Computed values

With r2SCAN+rVV10//rev-vdW-DF2, we obtain for SiH2Cl2* on Si-terminated Mo3Si(110) precovered by N(CH3)2* at 3.7 nm⁻² (A = 1.35 nm²) (remark: the same calculation in rev-vdW-DF2 missed its lab check on clean surfaces; the layer rearranges into a higher form than its reference, and a lower one may exist; the search may have missed a lower arrangement of the layer) an adsorbate binding energy (negative = attractive) of -1.44 eV.
Calculations on the band of the Si-O stretch of OH bonded to Si (mixed with the antisymmetric Si-O stretch of OH bonded to Si; the higher in wavenumber of 2 such; 3 modes per cell) at the reacting site after the step O-H* + HfCl4 → O-HfCl3* + HCl on α-quartz SiO2(0001) with 9.7 geminal silanols per nm² (simulation cell of 1.4 nm²) with r2SCAN+rVV10 (remark: the product may have lower forms) yield a ⟨d⟩ of the stretching bonds of 1.611 Å, a bond-projected interatomic force constant in Cartesian coordinates of 28.5 eV/Å² and a share of the assigned vibration in the band of 50 %.
Calculations on a substitutional Pt dopant (Pt_C) in cubic diamond (carbon) (charge state +2) with r2SCAN + T-matrix (remark: not checked against measurements) yield a frequency of the lowest phonon-scattering resonance, sharp or broad, determined from scattering phase shifts of 4.8 THz.
With HSE06 on r2SCAN geometries, we obtain for an O atom (bonded to 4 Zn at 1.93 to 2.03 Å) in a-InZnO (In:Zn = 1:2) (sample 3, generated by quenching, no defect introduced) (remark: such values missed their lab check; a learned potential made the glass) an oxygen-17 quadrupolar coupling C_Q of 1.23 MHz.
Calculations on the band of the antisymmetric C-H stretch of CH3 bonded to C (mixed with the antisymmetric C-H stretch of CH2 bonded to C and Zn; 3 modes per cell) at the reacting site after the step O-H* + ZnEt2 → O-ZnEt* + C2H6 on amorphous InGaZnO4 with 6.9 OH per nm² (1.2 nm² cell) with PBEsol (remark: not checked against measurements; one small patch, and a learned potential made the glass; the product may have lower forms; rough, from few k-points) yield an in-plane IR intensity per cell (x + y) of 28 km/mol.
With r2SCAN+rVV10, we obtain for a shorted capacitor of tetragonal (P42/nmc) Hf0.5Zr0.5O2 (100) between Ru(0001) electrodes (8 cation planes thick, ordered alloy, clamped to the polar phase's lattice, pseudocubic indices, fourfold axis in the plane along the polar phase's long axis, hcp Ru strained to fit the film, abrupt single-domain model) (remark: not checked against measurements; the electrode is strained by up to 5.9%) a zero-field out-of-plane polarisation of the structure at the film centre, referenced to the cubic fluorite phase of 8.1 μC/cm2, an electric displacement D at the film center of 7.9 μC/cm2 and an out-of-plane strain at the film centre with respect to bulk constrained to the same in-plane lattice of 0.3 %.
Calculations on a complex of a P substitutional on Si and a Cl substitutional on C (P_Si–Cl_C) in 4H-silicon carbide (#186) (4H polytype, charge +2, on the C site with 4 Si at 1.89 Å and the Si site with 4 C at 1.89 to 1.90 Å, atom: C with 1 P at 1.80 Å and 3 Si at 1.91 to 1.92 Å, 1.8 Å from the defect) with r2SCAN ΔSCF (remark: such values missed their lab check) yield a ΔEB(C 1s) relative to the same site in the perfect lattice of 1.36 eV, a C 1s core-level binding energy shift relative to the average over C sites in the perfect crystal of 1.34 eV, an initial-state C 1s binding-energy shift with respect to the corresponding site in the pristine crystal of 1.49 eV and a final-state contribution to the C 1s core-level shift relative to the same site in the perfect crystal of -0.13 eV.
Calculations on a Zn atom (bonded to 4 O; 3.93 Å from the defect) at an O vacancy holding one H (charge +1; as H on metal; the missing O was bonded to 3 Ga; nearest metals Ga at 1.6 Å, Ga at 2.7 Å, Ga at 3.2 Å, Ga at 3.4 Å and Zn at 3.4 Å) in a-GaZnO (Ga:Zn = 2:1) with r2SCAN (remark: not checked against measurements; a learned potential made the glass; without the cell's charged background, about 0.2 eV higher per unit of positive charge; with the core hole its sign may differ) yield an initial-state Zn 1s core-level shift (CLS) from the mean Zn binding energy in the defect-free film of -0.18 eV and an initial-state contribution to the Zn 1s binding energy shift, referenced to the same atom with no defect present of -0.01 eV.